crystal; symmetry; case; method; result
YCo3Ti2N4; C2/m; -; r2SCAN; cell volume per atom 11.1 Å^3/atom
TaMg4N4; R-3m; -; r2SCAN; computed band gap 0.00 eV
YAgTe2; P3m1; no spin; r2SCAN+rVV10; computed band gap 1.30 eV
LiMnVF7; Cc; -; r2SCAN+U; net spin moment 0.00 μB/atom
PtOF2; P21/c; -; r2SCAN+rVV10; computed Eg^dir 1.28 eV
BaAg2Se2; I41/amd; (103) surface; r2SCAN; specific surface energy 0.39 J/m2
Sn3BN5; Pbam; -; r2SCAN; "theoretical density 7.01 g/cc; crystal binding energy relative to isolated atoms 4.58 eV per atom"
Ta2SbO7; Cc; -; r2SCAN+rVV10; ΔEf -2.65 eV per atom